At the r²SCAN+rVV10 level, a freestanding HfO2 membrane with (010) faces and 6 cation layers, derived from the polar oIII polymorph (Pca2_1) (polar axis c, 2×1 cell, bare, doped with 1 Al for Hf and 1 interstitial H per 53 Å² cell, dopants in the outermost cation layer at the face with the higher vacuum level before doping) (remark: not checked against measurements) shows a mean effective coordination number of Al of 4.8, a mean bond length of Al of 1.841 Å, a mean Bader charge of Al of 2.50 e, a shortest distance from Al to H of 2.49 Å and a mean change in the bond vectors far from the dopants of 0.01 Å.
According to r²SCAN+rVV10, a freestanding ZrO2 membrane with (111) faces and 6 cation layers, derived from the polar oIII polymorph (Pca2_1) (polar axis c, with 1 × (OH⁻ added on the positive face and H⁺ added on the negative face), doped with 1 Al for Zr and 1 interstitial H per 46 Å² cell, dopants in the outermost cation layer at the polarization's negative face) (remark: not checked against measurements; includes a lasting rearrangement of the host) has a mean effective coordination number of Al of 4.9, a mean bond length of Al of 1.839 Å, a mean Bader charge of Al of 2.50 e, a shortest distance from Al to H of 2.53 Å and a mean change in the bond vectors far from the dopants of 0.01 Å.